Simulation summary

r2SCAN+rVV10 gives IrY5Te4 in I4/mmm an Y–Ir nearest-neighbor distance of 2.56 angstrom and an Y–Te nearest-neighbor distance of 3.06 angstrom.